Compound & Space group & Functional & DOS within ~0.2 eV of EF [states/eV per atom] \\
\hline
AlGa2InP4 & C2/m, #12 & r2SCAN+SOC & 0.298 \\